1. ruthenium monosilicide (RuSi) (Pm-3m), Si randomly substituted for Ru, Ru-site fraction 12%, overall site fraction 6.1/100, no phonons, direction-averaged: PBEsol + Kubo-Greenwood (remark: not checked against measurements; many defects may have changed form on relaxing; not fully relaxed) residual resistivity ρ<sub>0</sub> 89.6 micro-ohm cm, ρ<sub>res</sub>/c (c = defect concentration) 15 μΩ cm per % of sites
2. gaseous SnMe(vinyl), name: methyl(vinyl)tin: ωB97M-V without VV10//ωB97X-D3(BJ) (remark: not checked against measurements) mean static electronic polarizability volume α′ 12.9 Å3
3. gaseous Si(NEt2)(OMe)2⁺, singlet, cation of: (diethylamido)dimethoxosilicon: ωB97X-D3(BJ) vibrational zero-point energy 6.225 eV
4. zero-bias MIM junction of FE Hf<sub>0.5</sub>Zr<sub>0.5</sub>O<sub>2</sub>(001) (Pca2_1) with Mo(110) on both sides, 8 cation planes thick, ordered alloy, bcc Mo strained to fit the film, abrupt single-domain model, polarization counted from cubic fluorite, with 1 O removed for each outermost cation at its top interface, polarized toward the top interface: PBEsol with a finer k-mesh on r2SCAN+rVV10 geometries (remark: the same calculation in HSE06 missed its lab check) n-type SBH (polarization away from the interface) 1.24 eV, conduction-band offset from the electrode Fermi level (P toward the interface) 0.35 eV, p-type Schottky barrier with polarisation pointing away from the interface 2.76 eV, p-type SBH (polarization into the interface) 3.66 eV
5. Ce_Hf at the 180° domain wall on (100) in polar orthorhombic Hf<sub>0.5</sub>Zr<sub>0.5</sub>O<sub>2</sub> (space group Pca2_1), with the tetragonal pattern reversed and the polar layers in register, cations ordered in planes that alternate along c, charge 0, defect at (0, 0, 0) of the non-polar parent's cell, one defect per 51 Å² of wall, wall moving with oxygen crossing the cation plane: HSE06 on r2SCAN+rVV10 geometries (remark: not checked against measurements; the wall slides freely from some places) highest overall energy barrier for domain-wall motion past the defect in the easier direction 0.352 eV, overall activation energy for the domain wall to cross the defect, harder direction 0.399 eV
6. SiO<sub>2</sub>(101) (α-cristobalite, 4.9 single silanols/nm²), band of the Si-O stretch of OH bonded to Si (mixed with the motion of the slab's own bonds; the lower in wavenumber of 2 such; one mode per cell) at the reacting site after the step O-H* + SiMe2(NMe2)2 → O-SiMe(NMe2)2* + CH4, cell area 1.6 nm²: r2SCAN+rVV10 (remark: not checked against measurements; the product may have lower forms) absolute IR intensity A per cell (E-field perpendicular to the surface) 46 km/mol
7. rocksalt MgO with 1 Mg replaced by Be in a supercell of 16 formula units, (111) film at +1% biaxial strain, space group Cm, pseudocubic axes a ≤ b ≤ c, single domain at 0 K and fixed strain: DFT-LDA (remark: not checked against measurements; r2SCAN+rVV10 misses the rise in permittivity seen in real (Be,Mg)O films) ΔD/(ε<sub>0</sub> ΔE) normal to the film between E = ±1 MV/cm 10.0, electric-field-induced polarisation normal to the film plane at 1 MV/cm 0.80 μC cm⁻², stored energy density at an out-of-plane field of 1 MV/cm 0.40 J/cm³
8. amorphous InGaZnO<sub>4</sub>, O atom (bonded to 2 In, 1 Ga and 1 Zn; 2.92 Å from the defect) at interstitial H (charge -1; as a hydroxyl; nearest metals Zn at 2.4 Å, Zn at 2.5 Å, In at 2.6 Å, Zn at 3.0 Å and Ga at 3.4 Å): r2SCAN meta-GGA (remark: not checked against measurements; a learned potential made the glass; metals trap two of the electrons, and in HSE06 such forms are almost never as stable as charge +1; without the cell's charged background, about 0.2 eV higher per unit of positive charge; with the core hole its sign may differ) initial-state chemical shift of the O 1s binding energy from its mean in the defect-free film 0.24 eV, O 1s BE shift (initial state only, same atom, defective minus pristine) -0.07 eV
9. beta-trisilicon tetranitride, arsenic on the nitrogen site, charge -1, spin 1/2, on the N site with 3 Si at a mean 1.74 Å, about C1 symmetry, nucleus: Si with 4 N at 1.73 to 1.76 Å, 3.17 Å from the atom with the most spin: PBEsol on HSE06 geometries (remark: this charge is never the stable one; the isotropic part lacks core polarization) ²⁹Si isotropic hyperfine coupling constant -100 MHz, ²⁹Si dipolar hyperfine coupling T (A∥ = a<sub>iso</sub> + 2T) -3.57 MHz
10. the reaction Ru(chd)(CO)3* → Ru(CO)3* + chd* on Ru(10-11), chd: 1,3-cyclohexadiene: harmonic transition-state theory on r2SCAN+rVV10//rev-vdW-DF2 (remark: the same calculation in rev-vdW-DF2 missed its lab check on barriers; a ligand is bound by another atom than usual; the saddle has no imaginary mode on a rigid slab; the barrier may be too low, as DFT didn't follow the whole path; an earlier saddle may be higher) log₁₀(k_−1/s⁻¹), reverse step, per site with θ = 1 for each reacting adsorbate, T = 300 °C 6.4
11. Zn/Nb co-substituted wurtzite GaN with cation-site fractions of 8.33% Zn and 4.17% Nb, zero external stress, random alloy modelled by one Ga<sub>42</sub>Zn<sub>4</sub>Nb<sub>2</sub>N<sub>48</sub> SQS: r2SCAN meta-GGA (remark: not checked against measurements) electromechanical coupling coefficient k_t² 1.7 %
12. magnesium monoxide (MgO) (Fm-3m), manganese at an interstitial site: r2SCAN with HSE06 band edges (remark: a lower state may be missing; the guest may have taken a host atom's site; less sure for a partly filled d or f shell; an unsure finite-size correction; the host's gap may be too narrow) (+4/+3) transition level above the valence band 0.79 eV, (+4/+3) transition level below the conduction band 5.75 eV